First-principles data

1. amorphous Al2O3 with 7.2 OH per nm², reaction SiCl4 → SiCl3* + Cl* (with one of the surface's OH pulled off it and onto the Si in the product's settled form, so that the unit has no bond to the surface), 1.11 nm² cell: r²SCAN+rVV10 (remark: one patch of a glass that a learned potential made; other bonds change too; the slab has a lower form) QTAIM charge of the reacting Al atom at the transition state 2.60 e, QTAIM charge of the reacting O atom at the transition state -1.52 e, QTAIM charge of the reacting Si atom at the transition state 3.08 e, QTAIM charge of the reacting Cl atom at the transition state -0.75 e
2. clean molybdenum (110) surface, reaction AlCl3 → AlCl* + Cl* + Cl* at a full inhibitor layer of aniline (bound by aniline → C6H6N* + ½ H2; 2.6 per nm²), less one molecule per cell,, 1.54 nm² cell: r²SCAN+rVV10 QTAIM charge of the reacting Al atom at the transition state 1.70 e, QTAIM charge of the reacting Cl atom at the transition state -0.79 e
3. clean NiAl (110) facet, reaction Ru(dmbd)(CO)3 → C9H9O3Ru* + H* (by C-H scission; Ru(dmbd)(CO)3 = tricarbonyl(2,3-dimethylbutadiene)ruthenium), 0.92 nm² cell: r²SCAN+rVV10 (remark: other bonds change too) QTAIM charge of the reacting Al atom at the transition state 1.99 e, QTAIM charge of the reacting C atom at the transition state -0.70 e, QTAIM charge of the reacting H atom at the transition state -0.16 e